Simulation summary

Compound	Space group	Case	Functional	Remark	Result	expt.
Bi5SbS4Te5	P1	neutral bismuth vacancy defect (site 2 of 5), 30-atom cell	HSE06+D3(BJ)	-	calculated largest energy gap near the Fermi level 0.831 eV; calculated energy of the lowest unoccupied state relative to the highest occupied state 0.000 eV	-
LaCu4Ga	F-43m	-	r2SCAN0+SOC	-	calculated largest energy gap near the Fermi level 1.097 eV; calculated energy of the lowest unoccupied state relative to the highest occupied state 1.097 eV	-
Cd4Sn5GeO16	P-1	neutral oxygen vacancy defect (site 2 of 8), 52-atom cell	RS-DDH	-	calculated largest energy gap near the Fermi level 3.094 eV; calculated energy of the lowest unoccupied state relative to the highest occupied state 3.094 eV	-
PbCd5S2Se4	Cm	neutral hydrogen in an interstitial position, 36-atom cell	PBEsol	-	calculated largest energy gap near the Fermi level 0.747 eV; calculated energy of the lowest unoccupied state relative to the highest occupied state 0.000 eV	-
Cs3Li3As2	R-3m	neutral lithium vacancy defect, 32-atom cell	PBEsol	-	calculated largest energy gap near the Fermi level 0.668 eV; calculated energy of the lowest unoccupied state relative to the highest occupied state 0.190 eV	-
wollastonite-type calcium metagermanate	-	-	vdW-DF-C09	-	calculated largest energy gap near the Fermi level 3.596 eV; calculated energy of the lowest unoccupied state relative to the highest occupied state 3.596 eV	-
Fr3K2AgSb2	R-3m	-	r2SCAN	-	calculated largest energy gap near the Fermi level 1.146 eV; calculated energy of the lowest unoccupied state relative to the highest occupied state 1.146 eV	-
monoclinic gallium sesquiselenide	-	nickel-for-gallium substitution (site 2 of 2), 8.33% Ni	HSE06	doubtful	calculated largest energy gap near the Fermi level 0.614 eV	undoped Ga2Se3 (β, Cc): band gap 2.04 eV (77 K, indirect, electroabsorption)
Sn2Ge3SSe4	Cm	-	HSE06	-	calculated largest energy gap near the Fermi level 0.235 eV; calculated energy of the lowest unoccupied state relative to the highest occupied state 0.235 eV	-
HfTi4S10	P-3m1	neutral S vacancy (site 5 of 5), 45-atom cell	B3LYP	doubtful	calculated largest energy gap near the Fermi level 0.549 eV; calculated energy of the lowest unoccupied state relative to the highest occupied state 0.410 eV	-
ZrBr2I2	P-1	-	PBE0	-	calculated largest energy gap near the Fermi level 3.627 eV; calculated energy of the lowest unoccupied state relative to the highest occupied state 3.627 eV	-
SnWO5	C2	indium-for-tin substitution, 1 in 4	HSE06	doubtful	calculated largest energy gap near the Fermi level 2.219 eV	-
Ba3CaTe4	Cmmm	neutral oxygen in an interstitial position, 32-atom cell	HSE06	-	calculated largest energy gap near the Fermi level 2.289 eV; calculated energy of the lowest unoccupied state relative to the highest occupied state 2.289 eV	-
Na3VO3S	R3c	Si substituting for V, 1 in 4	HSE06	-	calculated largest energy gap near the Fermi level 3.506 eV; calculated energy of the lowest unoccupied state relative to the highest occupied state 0.760 eV; net spin magnetisation per cell 1 μ_B; maximum site-projected spin moment 0.386 μ_B	-
SrCaPb	Pnma	tin-for-lead substitution, 1 in 8	PBE0-1/3	-	calculated largest energy gap near the Fermi level 1.552 eV; calculated energy of the lowest unoccupied state relative to the highest occupied state 1.552 eV	-
dicalcium stannate (Ca2SnO4)	Pbam	boron-for-tin substitution, 1 in 4	r2SCAN+D3(BJ)	-	calculated largest energy gap near the Fermi level 2.085 eV; calculated energy of the lowest unoccupied state relative to the highest occupied state 1.275 eV	undoped Ca2SnO4 (Pbam): band gap 5.05 eV
BaAgBiSe3	P21/m	tin-for-bismuth substitution, 1 in 4	HSE06	-	calculated largest energy gap near the Fermi level 0.669 eV; calculated energy of the lowest unoccupied state relative to the highest occupied state 0.278 eV; net spin magnetisation per cell 1 μ_B; maximum site-projected spin moment 0.200 μ_B	-
HfSnSSe3	P3m1	neutral selenium vacancy defect (site 1 of 6), 36-atom cell	B1WC	-	calculated largest energy gap near the Fermi level 1.102 eV; calculated energy of the lowest unoccupied state relative to the highest occupied state 1.102 eV	-
La2PdO2	I4/mmm	-	HSE06	-	calculated largest energy gap near the Fermi level 0.249 eV; calculated energy of the lowest unoccupied state relative to the highest occupied state 0.249 eV	-
aluminium antimonide (AlSb)	F-43m	gold-for-aluminum substitution, 1 in 27	RS-DDH	-	calculated largest energy gap near the Fermi level 0.915 eV; net spin magnetisation per cell 2 μ_B; maximum site-projected spin moment 0.207 μ_B	undoped AlSb (F-43m): band gap 1.6 eV (300 K)
HfGe2SiO8	C2/m	neutral silicon-on-germanium antisite, 24-atom cell	MGGAC	-	calculated largest energy gap near the Fermi level 3.599 eV; calculated energy of the lowest unoccupied state relative to the highest occupied state 3.599 eV	-
Al5As2Sb3	Cm	P substituting for Sb (site 2 of 2), 1 in 9	HSE06	-	calculated largest energy gap near the Fermi level 1.541 eV; calculated energy of the lowest unoccupied state relative to the highest occupied state 1.541 eV	-
Mg2InSbN4	Pmn21	Na substituting for Mg, 1 in 16	HSE06	doubtful	calculated largest energy gap near the Fermi level 1.231 eV	-
Ga3Al3P5As	P2	tin-for-aluminum substitution (next to 1 As and 3 P), 1 in 6	PBEsol	-	calculated largest energy gap near the Fermi level 1.326 eV; calculated energy of the lowest unoccupied state relative to the highest occupied state 0.000 eV	-
Al7P2As5	I-4m2	Be substituting for Al (site 2 of 4), 1 in 14	BEEF-vdW	-	calculated largest energy gap near the Fermi level 1.455 eV; calculated energy of the lowest unoccupied state relative to the highest occupied state 0.000 eV	-
Na2SnF6	P42/mnm	neutral F interstitial, 36-atom cell	HSE06	doubtful	calculated largest energy gap near the Fermi level 4.246 eV	-
Ga3Al5P5As3	Cm	cadmium-for-gallium substitution (site 3 of 3), 1 in 6	HSE06	-	calculated largest energy gap near the Fermi level 1.337 eV; calculated energy of the lowest unoccupied state relative to the highest occupied state 0.000 eV	-
SrB2PbO6	R-3	-	HSE06	doubtful	calculated largest energy gap near the Fermi level 3.588 eV	-
rhombohedral dibismuth tritelluride	-	silicon-for-tellurium substitution (6-fold site), 1 in 21	r2SCAN+D3(BJ)-ATM	-	calculated largest energy gap near the Fermi level 0.756 eV; calculated energy of the lowest unoccupied state relative to the highest occupied state 0.000 eV	undoped Bi2Te3 (tellurobismuthite, R-3m): band gap 0.15 eV
Zn2Cr3GaSe8	R-3m	neutral zinc vacancy defect, 28-atom cell	r2SCAN+rVV10	not the ground state; doubtful: the moment doesn't fit the electron count, so bands are partly filled on this k-mesh	calculated largest energy gap near the Fermi level 0.333 eV; calculated energy of the lowest unoccupied state relative to the highest occupied state 0.000 eV	-
Si7CGe6	R3	-	r2SCAN0	-	calculated largest energy gap near the Fermi level 1.937 eV; calculated energy of the lowest unoccupied state relative to the highest occupied state 1.937 eV	-
MgVO3	Cmcm	-	DD-PBE0	doubtful	calculated largest energy gap near the Fermi level 5.076 eV	-